Simulation summary

Calculations on TaMo3Au2 in Amm2 with HISS yield a calculated energy gap of 0.00 eV. Calculations on BaB2HfO6 in R-3 with r2SCANh yield a calculated energy gap of 6.34 eV. Calculations on Hg2Zn4S3Se3 in P3m1 (+2% uniaxial strain along [0001]) with DD-r2SCANH yield a calculated energy gap of 1.65 eV. With r2SCAN meta-GGA, we obtain for PdCu4Bi in F-43m (on the lattice of PdCu4Sb) a calculated energy gap of 0.00 eV. Calculations on Mg2CdSe3 in Cmc21 with SCAN+rVV10 yield a calculated energy gap of 2.45 eV. With HSE06 hybrid DFT, we obtain for Hf2AlC in C2/m a calculated energy gap of 0.00 eV. With DD-r2SCANH, we obtain for MgZnO2 in P4/mmm (at 5 GPa) a calculated energy gap of 4.74 eV. In the lab, Mg0.5Zn0.5O (alloy) shows a band gap of 4.5 eV (film, metastable solid solution). Calculations on Fe3GaSi2 in P6/mmm with DFT (PBEsol) yield a calculated energy gap of 0.00 eV. With HISS+SOC, we obtain for ordered Cs0.75Rb1.25S in Pm a calculated energy gap of 3.33 eV. With DFT (PBEsol), we obtain for InSn in P63/mmc a calculated energy gap of 0.00 eV. In experiments on InSn (phase not stated), the band gap is 0 eV (a metal, no gap). Calculations on RbLiS in P-6m2 with HSE06 hybrid DFT yield a calculated energy gap of 3.34 eV. Calculations on antiperovskite Sc3InN (-3.6% uniaxial strain along [110], other dimensions held) with HSE06 hybrid DFT yield a calculated energy gap of 0.00 eV. Calculations on K2InF5 in P4/mmm with r2SCAN+D3(BJ)-ATM yield a calculated energy gap of 5.57 eV. Calculations on In4AsN3 in Pm-3m with HISS yield a calculated energy gap of 0.00 eV. With TASK, we obtain for MgO in Fm-3m a calculated energy gap of 7.54 eV. When it is measured, the band gap is 7.8 eV (direct). Calculations on Lu3SeP2 in Immm with HSE06 hybrid DFT yield a calculated energy gap of 0.00 eV. Calculations on Ga2O3 in P63/mmc with HSE06 hybrid DFT yield a calculated energy gap of 3.97 eV. In the lab, Ga2O3 (β, C2/m) shows a band gap of 4.85 eV (approximate). With HSE03, we obtain for RhSi2 in Fm-3m a calculated energy gap of 0.00 eV. Calculations on BaN3Cl in P21/m with B3LYP+SOC yield a calculated energy gap of 5.76 eV. With HSE06+D3, we obtain for Hf2TiS6 in P-3m1 a calculated energy gap of 1.30 eV. Calculations on LaTi2In3 in P4/mmm with HSE06 hybrid DFT yield a calculated energy gap of 0.00 eV. With TASK, we obtain for CaHgI2 in R-3m (+1.5% biaxial strain in the (11-20) plane) a calculated energy gap of 4.94 eV. Calculations on SrCaAu2Ag2 in C2/m with r2SCAN+D4 yield a calculated energy gap of 0.00 eV. With GW (G0W0@PBEsol), we obtain for MgCN2 in R-3m (-2% biaxial strain in the (0001) plane) a calculated energy gap of 6.05 eV. Calculations on ordered Ga0.75Al0.25N in I-42m (-3% uniaxial strain along [001]) with optB86b-vdW yield a calculated energy gap of 2.34 eV. When Ga0.75Al0.25N (alloy, amorphous) is measured, the optical gap is 4.1 eV (film, from transmission cutoff near 300 nm, UV-visible transmission). Calculations on Ga2NAs in P3m1 (+1% biaxial strain in the (0001) plane) with r2SCAN meta-GGA yield a calculated energy gap of 0.00 eV. Calculations on Ti3PtN in Pm-3m with r2SCAN meta-GGA yield a calculated energy gap of 0.00 eV. Calculations on Y3AgAl3Si2 in P-62m with HSE06 hybrid DFT yield a calculated energy gap of 0.00 eV. With HSE06 hybrid DFT, we obtain for Ca4Mg4SnGe3 in I4mm a calculated energy gap of 0.39 eV. Calculations on NbRuNiAl in I-4m2 (at 8 GPa) with HSE06 hybrid DFT yield a calculated energy gap of 0.00 eV. With HSE06 hybrid DFT, we obtain for NbRuO4 in Cmmm (remark: doubtful: a missing or small moment may come from starting with too little spin, or none) a calculated energy gap of 0.00 eV. Calculations on ordered Zn0.75Cd0.25As2 in P-3m1 with HSE06 hybrid DFT yield a calculated energy gap of 0.00 eV.